Computed values

| crystal | space group | case | theory | remark | result |
|---|---|---|---|---|---|
| gas-phase F-loss channel [MnF<sub>3</sub>]⁺ → [MnF<sub>2</sub>]⁺ + F | - | - | ωB97M-V//ωB97X-D3(BJ) | not checked against measurements | D(0 K) 2.35 eV |
| reaction of NH<sub>2</sub>OH, via its O atom, with the SiO<sub>2</sub> cluster model Si(OSiH<sub>3</sub>)F<sub>2</sub>-OSiH<sub>3</sub> that breaks the Si–O bond in aqueous solution | - | 3 further explicit waters, etchant at 1 mol/L, associative path | ωB97M-V/SMD//B3LYP-D4 | this method missed its lab check | gas-phase ΔE<sub>el</sub> part of the activation Gibbs energy at 25 °C 82.1 kJ/mol; implicit solvation term in ΔG‡ (25 °C) -29.9 kJ/mol; zero-point component ΔE<sub>ZPE</sub> of the Gibbs activation energy at 25 °C -9.5 kJ/mol; thermal enthalpy term ΔH‡_therm of the Gibbs energy of activation at 25 °C -6.3 kJ/mol; contribution of the entropy of activation to ΔG‡ at 25 °C (−TΔS‡) 14.2 kJ/mol |
| a-InGaZnO (In:Ga:Zn = 1:3:2) | - | O atom (bonded to 2 Ga and 1 Zn; 2.75 Å from the defect) at interstitial H (charge -1; as H on metal; nearest metals In at 1.8 Å, Ga at 2.7 Å, Ga at 2.7 Å, Zn at 2.8 Å and Zn at 2.9 Å) | LAK on r²SCAN geometries | such values missed their lab check; a learned potential made the glass; usually not the lowest form at this charge | ¹⁷O QCC (C_Q) 5.25 MHz |
| aqueous [MnO2(OH)2] | - | tetrahedral, doublet | B3LYP-D4/C-PCM with no outer waters | - | Mn–oxo bond length 1.563 Å; Mn–OH bond length 1.746 Å |
| a-InGaZnO (In:Ga:Zn = 10:1:1) | - | H atom (of a hydroxyl; nearest O at 0.983 and 1.83 Å; its O has In at 2.08 Å (which has 5 O), In at 2.21 Å (6 O)) at interstitial H (charge -1; as a hydroxyl; nearest metals In at 2.5 Å, In at 2.8 Å, In at 2.8 Å, Ga at 2.8 Å and Zn at 2.9 Å) | HSE06 on r²SCAN geometries | such values missed their lab check, which had only other elements; a learned potential made the glass; it may ionize in a larger cell; metals trap two of the electrons, and in HSE06 such forms are almost never as stable as charge +1; includes a lasting rearrangement of the glass | NQCC C_Q for ²H 0.239 MHz; quadrupolar asymmetry parameter η<sub>Q</sub> 0.07 |
| ditantalum nitride | P-31m | Ag impurity, rich limits set by the pure elements or spontaneous vacancies, ignoring other compounds | optB86b-vdW on r²SCAN geometries | the same calculation in r2SCAN missed its lab check | activation energy for Ta-vacancy-mediated diffusion at equilibrium under Ta-rich conditions, referenced to the most stable site 6.19 eV; Q (V_Ta mechanism, equilibrium, N-rich, from the most stable site) 4.64 eV |
| gas-phase dissociation GaMe2(OH) → GaMe2 + OH | - | - | CCSD(T)//ωB97X-D3(BJ) | not checked against measurements | BDE at 0 K 4.76 eV |
| lone Au ad-atom on Al(111) | - | - | r²SCAN+rVV10 | - | energy change on exchange with a top-layer atom 0.197 eV |
| hydroxylated (0001) surface of α-Al<sub>2</sub>O<sub>3</sub> with a bridging OH density of 15.3 nm⁻² | - | O atom (in C5HF6O2, which has no bond to the surface; bonded to C; accepting an H bond from O; one of 2 alike) of reacted hexafluoroacetylacetone (enol) (split into C5HF6O2 (with no bond to the surface) and H (on O)), coverage 0.73 per nm² | HSE06 ΔSCF on r²SCAN+rVV10 geometries | its lab check passed, but had no case like this; other products may be lower | O 1s XPS binding energy referred to the vacuum level of the surface before adsorption and calibrated to a single measured peak 535.74 eV; oxygen 1s core-electron binding energy shift (ΔCEBE) from the same level in the substrate 1.59 eV |
| near-interfacial V_O in an amorphous Al<sub>2</sub>O<sub>3</sub>/In<sub>3</sub>GaZn<sub>2</sub>O<sub>8</sub> bilayer, both layers amorphous | - | 0.6 Å into the amorphous In3GaZn2O8 from interface 2 | TASK | one site in one model; the glass itself may hold the carrier; a lower structure may be missing; the same calculation in HSE06 missed its lab check | defect level (+2/0) above E<sub>V</sub> of a-In<sub>3</sub>GaZn<sub>2</sub>O<sub>8</sub> 1.78 eV |
| silicon | Fd-3m | interstitial zinc atom at a 30° Shockley partial dislocation, Burgers vector 1/6⟨112⟩, line along ⟨110⟩, glide plane (111), core structure: glide set, with its core atoms paired along the line, one defect per 15.4 Å of line | DFT-r2SCAN | this method missed its lab check | E<sub>b</sub> to the dislocation (E<sub>b</sub> > 0 attractive), E<sub>F</sub> at midgap, q<sub>core</sub> = 0, q<sub>bulk</sub> = +1 1.29 eV; dislocation binding energy of the defect with charge +1, positive if attractive 0.95 eV; dislocation binding energy of the defect with charge 0, positive if attractive 1.30 eV |
| theta-tantalum nitride | - | Ta-vacancy-assisted migration of Ta-site Ga, path: the lowest for long-range travel within one plane | DFT-r2SCAN | not checked against measurements | diffusion energy barrier 3.15 eV |
| beta-silicon nitride | - | Si<sub>N</sub>-O<sub>i</sub> pair, charge 0, spin 1/2, on the N site with 3 Si at a mean 1.74 Å, about C1 symmetry, nucleus: Si with 4 N at 1.71 to 1.74 Å, 3.44 Å from the atom with the most spin | DFT-HSE06 | this charge is never the stable one; the isotropic part lacks core polarization | ²⁹Si a<sub>iso</sub> -5.55 MHz; anisotropic HF interaction constant b for ²⁹Si (defined by A∥ = a + 2b) -0.40 MHz |
| hexagonal gallium nitride | - | V<sub>Ga</sub>-H<sub>i</sub> pair, charge +1, spin 3/2, about Cs symmetry, nucleus: Ga with 4 N at 1.93 to 1.95 Å, 1.94 Å from the atom with the most spin | DD-PBE0 on HSE06 geometries | a state with opposed spins is lower; the ground state is unsure | ⁶⁹Ga quadrupole coupling constant 12.8 MHz; spin-up minus spin-down electron count in the atom's Voronoi cell -0.004 electrons |
| decomposition of adsorbed SiHBr to adsorbed SiH and adsorbed Br on the silicon-terminated (10-11) face of hexagonal MoSi<sub>2</sub> | - | - | harmonic transition-state theory on optB88-vdW//rev-vdW-DF2 | the same calculation in rev-vdW-DF2 missed its lab check on barriers; the surface itself rearranges | log10 of the reverse reaction rate per site in s⁻¹ at unit coverages and 300 °C 5.5 |
| a-InGaZnO<sub>4</sub> (cooling rate 3 K/ps) | - | In atom (bonded to 5 O; 2.18 Å from the defect) at an O vacancy holding one H (charge +1; as H on metal; the missing O was bonded to 2 In, 1 Ga and 1 Zn; nearest metals Ga at 1.6 Å, Zn at 2.0 Å, In at 2.2 Å, In at 2.6 Å and Zn at 3.3 Å) | DFT-r2SCAN | such values missed their lab check, which had only other elements; a learned potential made the glass | nuclear quadrupole interaction constant C_Q(¹¹⁵In) 212 MHz; quadrupolar asymmetry parameter η<sub>Q</sub> 0.64 |